Computed values

CaCdS2O8(0 1 0) surface in Amm2, orthorhombic (film thickness 6.9 Å) was studied in PBEsol, where its surface energy equals 0.23 J/m2.

A chromium atom occupying a vanadium lattice site (Cr_V) in Ti3V2Si3 in P6_3/mcm, hexagonal (1-in-8 replacement) was studied in PBE (remark: doubtful: it includes the strain energy of another functional's geometry), where its substitution energy equals 0.40 eV.